compound	space group	functional	G [GPa]	Young's modulus E [GPa]	observed
MgZn2Se3	Cmc21	r²SCAN+rVV10	23	62	-
monoclinic La2O2(O2)	No. 12	r2SCAN	53	141	-
tetragonal ordered InSb0.5P0.5	No. 115	r²SCAN+rVV10	27	69	-
G-phase Sc6Ni16Ge7	-	r2SCAN	77	199	-
TlMn2Cl6	P-31m	r²SCAN+U+rVV10	13	35	-
monoclinic Pr3GaTe2	No. 12	r²SCAN+rVV10	32	80	-
tetragonal Cu3SbSe4	No. 121	r²SCAN+rVV10	23	62	shear modulus 19 GPa (298 K), Young's modulus 53 GPa (298 K)
rhombohedral CeThN2	No. 166	r2SCAN	84	210	-
As2S2O9	P21/c	r2SCAN	7	18	-
Cu2FeGeS4	I-42m	r2SCAN	34	90	-
tetragonal SrZnPF	No. 129	r2SCAN	38	96	-
tetragonal Sc2AsS	No. 141	r2SCAN	66	161	-
tetragonal MoNi5Cu2	No. 139	r2SCAN	86	229	-
orthorhombic neodymium cobalt oxide	-	r2SCAN	101	260	-
cubic ordered Hg0.25Cd0.75Te	No. 215	r2SCAN	14	38	-
tetragonal Al2(CN2)C	No. 115	r2SCAN	40	108	-
hP12-tungsten diboride	-	r2SCAN	238	578	-
La2SiP	Cmcm	r2SCAN	40	101	-
hexagonal HfMoP	No. 189	r²SCAN+rVV10	132	330	-
Ag2ZnSiO4	Pc	r²SCAN+rVV10	18	52	-
monoclinic LaCuS2	No. 14	r2SCAN	39	99	-
monoclinic Ba3MoO6	No. 14	r2SCAN	31	84	-
triclinic Sn2Si2O7	No. 2	r²SCAN+rVV10	54	138	-
orthorhombic AuTl2Bi	No. 63	r²SCAN+rVV10	5	15	-
tetragonal Cd3BeTe4	No. 121	r2SCAN	18	49	-
orthorhombic Pr2GeAs	No. 63	r2SCAN	44	109	-
Sr3Hg2	P4/mbm	r2SCAN	9	23	-
orthorhombic CePtGa	No. 62	r²SCAN+rVV10	30	83	-
monoclinic AgMgInS3	No. 8	r²SCAN+rVV10	15	42	-
double perovskite yttrium nickel manganite	-	r²SCAN+U	93	240	-
Sr2CeO4	Pbam	r²SCAN+rVV10	51	132	-
monoclinic Ca2Sb2S5	No. 14	r²SCAN+rVV10	22	54	-